## InGaAl2O6 (R3m, no. 160)
r2SCAN+D3(BJ) results
effective mass of electrons: 0.33 m0

## BeZnCd2S4 (P-42m, no. 111)
PBEsol results
effective mass of electrons: 0.19 m0

## Cd4Zn2Se5Te (P3m1, no. 156)
HISS+SOC results
effective mass of electrons: 0.13 m0

## CoCrO3 (R-3)
HSE06 results
effective mass of electrons: 2.05 m0

## LaHF2 (R3m, no. 160)
r2SCAN+D3(BJ) results
remark: doubtful
effective mass of electrons: 6.65 m0

## NaScPb2O6 (R3, no. 146)
MS2 results
effective mass of electrons: 0.39 m0

## CdMg6S7 (R3m, no. 160)
HISS results
effective mass of electrons: 0.31 m0

## MgSc2ZrO6 (R3, no. 146)
r2SCAN+D3(BJ)-ATM results
effective mass of electrons: 2.10 m0

## ZnIn2S2Se2 (P1, no. 1)
r2SCAN+SOC results
effective mass of electrons: 0.18 m0

## CsLi2BiBr6 (R-3, no. 148)
r²SCAN results
effective mass of electrons: 0.87 m0

## CsLiSe (P4/nmm, no. 129)
rev-vdW-DF2 results
remark: doubtful
effective mass of electrons: 0.63 m0

## Cd4Zn2SeS3Te2 (C2)
r²SCAN results
effective mass of electrons: 0.12 m0

## Mg2ZnSSeTe (C2, no. 5)
PBEsol results
effective mass of electrons: 0.18 m0

## RbScSe2 (P-3m1, no. 164)
r²SCAN results
effective mass of electrons: 0.78 m0

## CaSF (C2/m, no. 12)
PBEsol results
remark: doubtful: it relaxed to a cell whose proportions differ from the given one's by over 8%
effective mass of electrons: 1.02 m0

## SrCa5P3At3 (Cm)
r²SCAN results
remark: doubtful
effective mass of electrons: 0.49 m0

## Sc2O2S (Immm, no. 71)
PBEsol results
effective mass of electrons: 0.66 m0

## Ba2HgTe2F2 (P-4m2, no. 115)
HLE17 results
effective mass of electrons: 0.35 m0

## Pb2CdSnSe4 (R3m, no. 160)
r²SCAN results
remark: doubtful
effective mass of electrons: 0.16 m0

## GeGaSbSe (P3m1)
r2SCAN+D3(BJ) results
effective mass of electrons: 0.17 m0

## PbZn3Se3Te (Pmm2, no. 25)
PBEsol results
effective mass of electrons: 0.26 m0

## Sb2Te3 (P21/m)
HSE06 results
effective mass of electrons: 0.11 m0

## Ca3PbS4 (P4/mmm, no. 123)
r²SCAN results
effective mass of electrons: 0.21 m0

## Sr2CdH6 (Fm-3m, no. 225)
LDA results
effective mass of electrons: 0.43 m0

## ordered Mg0.5Hg0.5S (I-42d, no. 122)
GAM results
effective mass of electrons: 0.22 m0

## LiLa2CuO2S2 (P-4m2, no. 115)
PBEsol results
remark: doubtful
effective mass of electrons: 0.53 m0

## Ca4AsSbO (I4mm, no. 107)
AM05 results
effective mass of electrons: 0.23 m0

## HgZn3S2Se2 (Amm2, no. 38)
WC results
effective mass of electrons: 0.07 m0

## ZnN2F2 (C2/m)
PBEsol+D3 results
remark: doubtful: the cell isn't fully relaxed
effective mass of electrons: 0.79 m0

## CsCP (R3m, no. 160)
HSE06 results
effective mass of electrons: 1.28 m0

## LiAgZnSiSe4 (I-4)
r2SCAN-L results
effective mass of electrons: 0.21 m0

## ZnAsP (I2_12_12_1, no. 24)
r²SCAN results
effective mass of electrons: 0.23 m0